Calculated properties

Calculations on the gas-phase dissociation P(O)H2⁻ → P(O)H⁻ + H with ωB97M-V//ωB97X-D3(BJ) (remark: not checked against measurements) yield a dissociation energy at 0 K of 2.87 eV.
With ωB97M-V//ωB97X-D3(BJ), we obtain for the gas-phase fragmentation CH₂FCH₂F⁺ → CH₂FCH₂⁺ + F with rearrangement of the fragment ion (parent molecule: 1,2-difluoroethane) (remark: not checked against measurements) a dissociation energy at 0 K of 1.13 eV.